scheelite-type KReO4 by r2SCAN+rVV10 -> formation energy per atom -2.07 eV atom⁻¹ [expt.: formation enthalpy = -264.02 kcal/mol (298 K)]
MoSeS (P63mc) by HSE06+D3 -> formation energy per atom -0.85 eV atom⁻¹
Ti4SiN3 (P6_3/mmc) by DFT-r2SCAN -> formation energy per atom -1.62 eV atom⁻¹
Ga8Ge (I4/mmm) by DFT-r2SCAN -> formation energy per atom 0.18 eV atom⁻¹
KNa2 (Fd-3m) by r2SCAN+rVV10 -> formation energy per atom 0.00 eV atom⁻¹ [expt.: KNa2 (C14, P63/mmc): formation enthalpy = -3.13 kJ/mol]
Y3PdSi3 (C2/m) by DFT-r2SCAN -> formation energy per atom -0.96 eV atom⁻¹
Fe2Ge3O8 (P43212) by r2SCAN+U -> formation energy per atom -1.77 eV atom⁻¹
La4As3S (Cmmm) by r2SCAN+rVV10 -> formation energy per atom -2.02 eV atom⁻¹